Calculated properties

CdZnTe2 (P3m1) | GGA-PBE | V/N: 32.6 Å³ per atom